Simulation summary

compound, symmetry, system, method, remark, formation energy [eV/atom], experiment
HfTaCN, R3m, -, RPBE, doubtful: it includes the strain energy of another functional's geometry, -1.03, -
Sn2Pb2SSe3, Pm, 4/4 SL, r2SCAN, doubtful: it includes the strain energy of another functional's geometry, -0.54, -
NaAgSe, P4/nmm, -, SevenNet-0 (machine-learned potential), -, -0.63, -
ZnCdHg2S2Te2, P3m1, 2/2 SL, PBEsol+D3, doubtful: it includes the strain energy of another functional's geometry, -0.31, -
Cd3ZnS2Te2, Pm, -, PET-MAD-S 1.6 (machine-learned potential), -, -0.69, -
HfSTe, -, two-dimensional crystal, MACE-MPA-0 (machine-learned potential), doubtful: it includes the strain energy of another functional's geometry, -1.21, -
HfZrTi2Ge4, Pmm2, 1/1 SL, LDA, -, -0.58, -
ZrSnGeSiO8, Pm, 1 + 1 superlattice, SevenNet-0 (machine-learned potential), -, -2.23, -
NiSi2, Fm-3m, -, r2SCAN, doubtful: it includes the strain energy of another functional's geometry, -0.34, formation enthalpy -94.2 kJ/mol (298 K)
Tl2Ga2SSe3, P3m1, -, PET-OMAD-S+D3(BJ) (machine-learned potential), -, -0.31, -
InBr, Cmcm, -, r2SCAN, -, -0.86, "formation enthalpy -41.9 kcal/mol, or -0.908 eV/atom (298 K)"
MnP-type PdSi, Pnma, -, MACE-MPA-0 (machine-learned potential), -, -0.55, formation enthalpy -57.8 kJ/mol